[DFT-r2SCAN] triclinic KHC4O4Cl2 (P1, no. 1): shear modulus = 8.2 GPa, Young's modulus = 21.6 GPa, Poisson ratio = 0.32, density = 2.11 g/cm³, hydrostatic bulk modulus = 18.6 GPa, universal anisotropy index = 3.7
[DFT-r2SCAN] monoclinic Ba3Ag2Sn4 (C2/m, no. 12): field gradient Vzz (Ag) = 10.5 ×10²¹ V/m², field gradient's asymmetry (Ag) = 0.05
[r2SCAN shifted to the HSE06 gap] Ca2Mg2As2O (I4/mmm): refractive index at long wavelengths = 2.72, electronic permittivity = 7.41, refractive index at 589 nm = 3.15, birefringence at long wavelengths = 0.055, birefringence at 589 nm = 0.266, onset of direct absorption at 1 per μm = 1.85 eV
[r2SCAN+rVV10] triclinic C13H16ClNOS (P-1, no. 2): mean Bader basin volume (C) = 10.2 Å³, mean Bader basin volume (H) = 6.1 Å³, mean Bader basin volume (O) = 15.5 Å³, mean Bader basin volume (N) = 10.5 Å³, mean Bader basin volume (S) = 21.6 Å³, mean Bader basin volume (Cl) = 33.1 Å³
[DFT-r2SCAN] orthorhombic Ba11Sr3 (Immm, no. 71): net moment = 0.18 μB per atom
[DFT-r2SCAN] RhPd4In5 (P4/mmm): interband ε2 (0.5 eV) = 59, interband ε2 (0.75 eV) = 23, interband ε2 (1 eV) = 12, interband ε2 (1.25 eV) = 5.7, interband ε2 (1.5 eV) = 4.6, interband ε2 (2 eV) = 5.9
[DFT-r2SCAN] tetragonal Nb5Ir4Zn (P4/mmm, no. 123), 193Ir nuclear gamma resonance (NGR) spectrum: mean isomer shift against Ir metal = 1.11 mm/s
[DFT-r2SCAN] Sc3Pd2CuIn3 (P-62m): electrons per atom (filled shells, Sc 3d) = 1.8, band centre from the Fermi level (filled shells, Sc 3d) = -1.92 eV, electrons per atom (filled shells, Pd 4d) = 9.3, band centre from the Fermi level (filled shells, Pd 4d) = -3.44 eV, electrons per atom (filled shells, Cu 3d) = 9.7, band centre from the Fermi level (filled shells, Cu 3d) = -3.44 eV
[DFT-r2SCAN] orthorhombic Hf4Zn3In (Pmmm, no. 47): computed band gap with spin-orbit coupling = 0.00 eV
[DFT-r2SCAN] hexagonal Sc3ZnGa3Ge2 (P-62m, no. 189): states at the Fermi level per eV per atom of its element (Sc 3d) = 0.80, states at the Fermi level per eV per atom of its element (Zn 3d) = 0.018, states at the Fermi level per eV per atom of its element (Ga 4s) = 0.033, states at the Fermi level per eV per atom of its element (Ga 4p) = 0.16, states at the Fermi level per eV per atom of its element (Ge 4s) = 0.010, states at the Fermi level per eV per atom of its element (Ge 4p) = 0.16
[r2SCAN+U] tetragonal MnRhGeO6 (P42nm, no. 102): hole mass (in the ab plane) = 2.5 m_e, hole mass (along c) = 7.0 m_e
[DFT-r2SCAN] Hf5AuSb3 (P63/mcm): interband ε2 (0.5 eV) = 69, interband ε2 (0.75 eV) = 54, interband ε2 (1 eV) = 37, interband ε2 (1.25 eV) = 31, interband ε2 (1.5 eV) = 25, interband ε2 (2 eV) = 21
[DFT-r2SCAN] orthorhombic ZrTaCo (Fmmm, no. 69): elastic constant (C11) = 284 GPa, elastic constant (C12) = 114 GPa, elastic constant (C13) = 110 GPa, elastic constant (C22) = 279 GPa, elastic constant (C23) = 172 GPa, elastic constant (C33) = 249 GPa
[DFT-r2SCAN] orthorhombic MnSiN2 (Pna21, no. 33): hole mass (along c) = 0.56 m_e, hole mass (along b) = 2.5 m_e, hole mass (along a) = 8.4 m_e
[DFT-r2SCAN] cubic SrCu4Bi (F-43m, no. 216): bulk modulus = 79 GPa
[r2SCAN+rVV10] Ca4Te3Se (Cmmm): distance to the next valence band = 0.00 eV
[DFT-HSE06] monoclinic Sr(N3)F (P21/m, no. 11): computed band gap = 5.70 eV
[DFT-r2SCAN] monoclinic Sr2CuIn3 (Cm, no. 8): nearest neighbours (Cu–In) = 2.75 Å, nearest neighbours (Sr–In) = 3.34 Å
[DFT-r2SCAN] hexagonal V4AlC2Sb (P-6m2, no. 187): electrons per atom (filled shells, Sb 5s) = 1.6, band centre from the Fermi level (filled shells, Sb 5s) = -10.42 eV, electrons per atom (filled shells, Sb 5p) = 3.4
[DFT-r2SCAN] hexagonal W2Fe3P (P63/mmc, no. 194) (remark: metallic, and in good metals electrons carry most of the heat): bulk over shear modulus = 2.00, longitudinal sound speed = 5.62 km/s, transverse sound speed = 3.08 km/s, mean sound speed = 3.43 km/s, Debye temperature = 441 K, minimum lattice thermal conductivity = 1.2 W/(m K)
[DFT-r2SCAN] tetragonal Nb4ZnGa (P4/mcc, no. 124): absorption of a small sphere in water (400 to 700 nm) = 13 μm²/μm³, absorption of a small sphere in water (700 to 1350 nm) = 4.0 μm²/μm³
[DFT-r2SCAN] tetragonal BaMnGe (P4/nmm, no. 129): states at the Fermi level = 0.10 per eV per atom
[r2SCAN+rVV10] GaSiS3 (P-31m): electrons per atom (filled shells, Ga 4s) = 1.0, band centre from the valence band top (filled shells, Ga 4s) = -6.95 eV, electrons per atom (filled shells, Ga 4p) = 1.7, electrons per atom (filled shells, Si 3p) = 2.4, electrons per atom (filled shells, S 3p) = 4.5, band centre from the valence band top (filled shells, S 3p) = -2.88 eV
[r2SCAN shifted to the HSE06 gap] CaZr4O9 (C2/m): onset of direct absorption at 1 per μm = 3.89 eV, computed onset above band gap = 0.43 eV, onset of direct absorption at 10 per μm = 6.10 eV, direct absorption at 589 nm = 0.00 per μm, efficiency of an ideal solar cell 0.5 μm thick by direct absorption = 0.4 %
[DFT-r2SCAN] Hf2CuAs (P21/m): permittivity at 633 nm (ε1) = 5.1, permittivity at 633 nm (ε2) = 14
[DFT-r2SCAN] tetragonal Sr2CrPt4Ge3 (P-4m2, no. 115): elastic constant (C11) = 149 GPa, elastic constant (C12) = 69.7 GPa, elastic constant (C13) = 97.3 GPa, elastic constant (C33) = 169 GPa, elastic constant (C44) = 49.1 GPa, elastic constant (C66) = 2.8 GPa
[DFT-r2SCAN] monoclinic MnPt8Al2 (C2/m, no. 12): plasma frequency = 2.76 eV, rms Fermi velocity = 2.56 ×10⁵ m/s, resistivity times mean free path = 19.0 ×10⁻¹⁶ Ω m², lowest plasma frequency = 2.42 eV, highest plasma frequency = 3.07 eV, resistivity times mean free path along best axis = 16.2 ×10⁻¹⁶ Ω m²
[DFT-r2SCAN] AlTi3N2 MAX phase: elastic constant (C11) = 374 GPa, elastic constant (C12) = 96.5 GPa, elastic constant (C13) = 112 GPa, elastic constant (C33) = 356 GPa, elastic constant (C44) = 143 GPa
[DFT-r2SCAN] RbKZnH4 (Cmcm): electron mass (along c) = 0.46 m_e, electron mass (along b) = 0.51 m_e, electron mass (along a) = 1.5 m_e
[DFT-r2SCAN] cubic RuRhGaGe (F-43m, no. 216): plasma frequency = 3.47 eV, rms Fermi velocity = 4.79 ×10⁵ m/s, resistivity times mean free path = 26.8 ×10⁻¹⁶ Ω m²
[r2SCAN+rVV10] monoclinic FeTaSe4 (P2/m, no. 10): largest spin moment within a sphere = 3.56 μB
[DFT-r2SCAN] tetragonal CoNiPd (I4mm, no. 107): energy of formation = 0.04 eV per atom